crystal	space group	case	experiment	functional	remark	result
HfZrN2	P-6m2	-	-	r2SCAN	-	room-temperature resistivity 20 uOhm cm
α-MgH2	P42/mnm	+6.75% shear strain between [001] and [100]	-	PET-MAD-S 1.6 (machine-learned potential)	-	elastic strain energy 5.679 meV/atom; shear stress 2.658 GPa
LaPb3	No. 221	-	-	PBEsol	doubtful	mean Fermi speed 5.219 10⁵ m/s
antifluorite Na2Se	Fm-3m	+3% uniaxial strain along [001]	-	PBEsol	without LO-TO splitting	highest phonon wavenumber at q = 0 (without LO–TO splitting) 177 cm-1
Ga2NAs	P-4m2	-	-	PBEsol	-	ρ_calc 5.779 g cm⁻³; ⟨dNN⟩ 2.134 Å; lattice constant a 3.594 Å; lattice parameter c 5.081 Å; average of the 2 shortest interatomic distances from the Ga site 2.056 Å
wurtzite zinc monoxide	No. 186	+0.75% strain applied along the [0001] axis	unstrained ZnO (P63mc): electron mobility = 205 cm²/(V s) (298 K, Hall mobility)	PBEsol on HSE06 bands with spin–orbit coupling	-	electron mobility (directional average, 300 K) 306.7 cm2/V·s; electron mobility along the stress direction at 300 K 268.7 cm2/V·s; mean electron mobility transverse to the applied stress at 300 K 325.7 cm2/V·s
BaAlSiH	No. 156	-	-	LDA	-	mean atomic volume 20 Å^3/atom
YScGa2N4	P4mm	on the lattice of YScIn2N4	-	GW (G0W0@PBE)	-	calculated band-gap energy 0.5 eV